DFT results

GeSi3 in R3m, (11-20)-oriented surface, H-terminated 9.7 Å slab
functional: GGA-PBE
E_vac − E_CBM: 3.5 eV

nickel oxide (NiO) in Fm-3m, (001)-oriented surface, 10.2 Å slab
functional: GGA-PBEsol
remark: not the ground state; doubtful
magnetic moment per atom: 0.4 μB per atom

cobalt (Co) in Fm-3m, (110)-oriented surface, 7.5 Å slab
functional: GGA-PBE
workfunction: 4.4 eV
measured: Co (fcc, Fm-3m): work function = 5 eV

MgP2SnS6 in C2
functional: r2SCAN+rVV10
volume: 23 Å3/atom

CoNiPd2Ge2Si2 in Pm
functional: SevenNet-0 (machine-learned potential)
enthalpy of formation: -0.4 eV atom⁻¹

VSnS4 in P2/m, ultrathin sheet, 3 layers thick
functional: HSE
magnetic moment per atom: 0.2 μB per atom

AlWMo in I4mm, (100)-oriented surface, 6.5 Å slab
functional: optB88-vdW
remark: doubtful: it includes the strain energy of another functional's geometry
γ_surf: 2.9 J/m²

In4AlP5 in R3m, (11-20)-oriented surface, 8.3 Å slab
functional: GGA-PBE
ionization potential: 5.4 eV

Ge5Si3 in Cm, neutral germanium vacancy (V_Ge) (site 1 of 5), supercell size: 32 atoms, chemical potential limit: Si-rich
functional: r²SCAN
remark: doubtful
E_form: 2.9 eV

RuNiGe2 in P21/m
functional: GGA-PBEsol
volume: 14 Å3/atom

chalcopyrite silver gallium sulfide in I-42d, (110)-oriented surface, 4.0 Å slab
functional: HSE06@PBE
E_vac − E_CBM: 3.5 eV

MgZn4O5 in C2/m, (100) surface, 13.0 Å film
functional: DFT-LDA
ionization potential: 5.0 eV

tin ditelluride (SnTe2) in I41/amd, neutral antisite tin on the tellurium sublattice (Sn_Te), supercell of 24 atoms
functional: DFT-LDA
density of states N(E) averaged over approximately EF ± 0.4 eV: 0.486 states/eV per atom

NiCu2 in Fm-3m, (111)-oriented surface, 6.3 Å slab
functional: WC
remark: doubtful: it includes the strain energy of another functional's geometry
γ_surf: 1.0 J/m²

Pb2SeTe in C2/m, (100)-oriented surface, 14.5 Å slab
functional: GGA-PBEsol
E_vac − E_CBM: 3.6 eV

ScGaN2 in P4/mmm
functional: MACE-MPA-0 (machine-learned potential)
highest Γ-point phonon frequency of the simulation cell: 564.3 cm⁻¹

HfZrCN in R3m, substitutional sulfur on the nitrogen site (S_N), 1-in-7 replacement
functional: GGA-PBE
density of states N(E) averaged over approximately EF ± 0.4 eV: 0.251 states/eV per atom

InGa2As3 in Imm2, (100) surface, 8.1 Å film
functional: GGA-PBEsol
E_vac − E_CBM: 4.0 eV

GeSb2Se4 in R-3m, (11-20)-oriented surface, 7.6 Å slab
functional: GGA-PBEsol
E_vac − E_CBM: 4.2 eV

Al2Cu in Immm, (110) surface, 11.3 Å film
functional: MACE-MPA-0 (machine-learned potential)
γ_surf: 0.6 J/m²

GaSe, Zn substituting for Ga in a sheet, 1 in 18
functional: GGA-PBEsol
remark: doubtful
workfunction: 5.4 eV

BaSb2O6 in P-31m, neutral O vacancy, 27-atom cell, from the pure elements
functional: SevenNet-0 (machine-learned potential)
E_form: 4.2 eV

beta-silicon nitride, (0001)-oriented surface, 7.3 Å slab
functional: r2SCAN+D4
ionization potential: 6.0 eV

3R-MoS2 in R3m, sheet, 3 layers
functional: non-SCC DFTB+LJ (tight binding)
computed direct band gap: 1.965 eV

WSeTe in P63mc
functional: r2SCAN+D3(BJ)
electron effective mass m*: 0.47 m₀

chromium gallium carbide MAX phase, (10-10)-oriented surface, 9.8 Å slab
functional: GGA-PBEsol
γ_surf: 2.9 J/m²

silver aluminum sulfide (AgAlS2) in P3m1, substitutional phosphorus on the sulfur site (P_S) (6-fold site), x_P = 12.5%
functional: GGA-PBEsol
a: 3.493 angstrom
lattice parameter c: 6.805 angstrom
⟨dNN⟩ (dopant site, 6-fold coordination): 2.475 angstrom
ΔV/V (per-atom volumes): 0.384 %

AuAlSe2 in Pmn21, sheet, 1 layer
functional: SevenNet-0+D3(BJ) (machine-learned potential)
energy of cleavage: 0.5 J/m²

ThRhAl in P-62m
functional: r²SCAN
enthalpy of formation: -1.0 eV atom⁻¹

3C-silicon carbide, (110)-oriented surface, H-terminated 12.4 Å slab
functional: DFT-LDA
ionization potential: 5.2 eV

beta-gallium telluride
functional: PBE+D3(BJ)
a: 4.072 angstrom
lattice parameter c: 16.68 angstrom
mass density: 5.473 g cm⁻³
average nearest-neighbor distance: 2.563 angstrom
mean spacing of neighbouring layers: 8.338 angstrom
measured: a = 4.06, c = 16.96 Å (GaS type); GaTe (monoclinic, C2/m): density = 5.44 g/cm³

Mo2SSe3 in P3m1, N substituting for S, 1 in 4
functional: r2SCAN+D3(BJ)
substitution energy E_sub: 1.9 eV